First-principles data

Within rev-vdW-DF2, OOH on Ir(111) with 2.9 preadsorbed CH₂CHCH₂ per nm² (cell cross-section 1.03 nm^2) (remark: an adsorbed state may be short-lived) is found to have a shortest bond from adsorbate O to surface Ir of 1.97 Å, a O-O bond length within the adsorbate of 1.46 Å and a O-H bond length within the adsorbate of 1.00 Å.